At the r2SCAN level, an O vacancy with added 2 F near the interface of SiO2 on the polar faces of 4H-SiC (2.6 Å into the amorphous SiO2 from interface 1, the Si face (0001) of 4H-SiC against SiO2) (remark: one site in one model; not checked against measurements) shows a binding energy (positive if bound) relative to 2 separate atoms of interstitial F 3.2 Å into the amorphous SiO2 (Fermi level at the VBM of 4H-SiC) of 7.92 eV, a binding energy (positive if bound) relative to 2 separate atoms of interstitial F 3.2 Å into the amorphous SiO2 (Fermi level at mid-gap of 4H-SiC) of 5.80 eV and a binding energy (positive if bound) relative to 2 separate atoms of interstitial F 3.2 Å into the amorphous SiO2 (Fermi level at the CBM of 4H-SiC) of 3.20 eV.